At the PBE+D3 level, a sheet of InTe (indium(II) telluride) shows an ionization potential (IP) of 5.46 eV. At the PBE+D3 level, a sheet of GaTe (gallium monotelluride) (parallel-stacked bilayer, Te on top of Ga) shows an ionization potential (IP) of 4.93 eV. At the DFT-HSE06 level, a sheet of BSb shows an ionization potential (IP) of 4.74 eV. According to r2SCAN+rVV10, a sheet of WSe₂ (tungsten(IV) selenide) (parallel-stacked bilayer, Se on top of W) (remark: doubtful) has an ionization potential (IP) of 5.19 eV. According to PBE+D3(BJ), a sheet of MgI₂ (magnesium diiodide) (parallel bilayer, I-on-I stacking) has an ionization potential (IP) of 6.32 eV. According to DFT (LDA), a sheet of WSSe (remark: doubtful) has an ionization potential (IP) of 5.31 eV. According to revPBE+D3, a sheet of PbI₂ (plumbous iodide) (parallel-stacked bilayer, I on top of Pb) has an ionization potential (IP) of 6.27 eV. According to HSE06+D3(BJ), a sheet of SnS2 (two layers, parallel, S over Sn) has an ionization potential (IP) of 7.32 eV. At the PBE+D3(BJ) level, a sheet of WSTe (two layers, turned 180°, S over W) (remark: doubtful) shows an ionization potential (IP) of 3.14 eV. At the PBE+D3 level, a sheet of InSe (indium(II) selenide) (parallel bilayer, Se-on-Se stacking) shows an ionization potential (IP) of 5.80 eV. At the r2SCAN+rVV10 level, a sheet of SnBiSbTe₄ (two monolayers stacked with a 180° twist, tellurium above tellurium) (remark: doubtful) shows an ionization potential (IP) of 5.23 eV. According to r2SCAN+rVV10, a sheet of WSeTe (2L, θ = 180°, Se-over-hollow registry) (remark: doubtful) has an ionization potential (IP) of 4.14 eV. According to DFT-HSE06, a sheet of InS (indium(II) sulfide) (two monolayers stacked with a 180° twist, sulfur above sulfur) has an ionization potential (IP) of 6.70 eV. According to revPBE, a sheet of WS₂ (tungsten(IV) sulfide) (2L, θ = 180°, S-over-hollow registry) has an ionization potential (IP) of 5.19 eV. At the HSE06@PBE level, a sheet of ordered GaSe₀.₅S₀.₅ (remark: doubtful) shows an ionization potential (IP) of 6.44 eV. At the vdW-DF2 level, a sheet of HfSeTe (two layers, parallel, Te over Te) (remark: doubtful) shows an ionization potential (IP) of 5.35 eV. At the PBE+D3(BJ) level, a sheet of BeSiCS (parallel-stacked bilayer, S on top of Be) (remark: doubtful) shows an ionization potential (IP) of 4.90 eV. According to revPBE+D3(BJ), a sheet of GaSe (gallium monoselenide) (two monolayers stacked with a 180° twist, selenium above selenium) has an ionization potential (IP) of 5.52 eV. According to PBE+D3(BJ), a sheet of BiSbSeTe₂ (parallel-stacked bilayer, Te on top of Sb) (remark: doubtful) has an ionization potential (IP) of 4.87 eV. According to DFT-HSE06, a sheet of Bi₂Se₃ (dibismuth triselenide) (bilayer, 0° twist, Se over deeper-lying Se) has an ionization potential (IP) of 5.88 eV. At the PBE+D3(BJ) level, a sheet of NiClBr (remark: doubtful) shows an ionization potential (IP) of 5.91 eV. At the r2SCAN+D3(BJ) level, a sheet of Bi2Te3 (two layers, parallel, Te over Bi) shows an ionization potential (IP) of 5.18 eV. According to optB86b-vdW, a sheet of MoTe₂ (molybdenum(IV) telluride) (2L, θ = 180°, Te-over-hollow registry) has an ionization potential (IP) of 5.07 eV. According to DFT-PBEsol, a sheet of MoSe₂ (molybdenum(IV) selenide) (2L, θ = 180°, Se-over-hollow registry) has an ionization potential (IP) of 5.11 eV.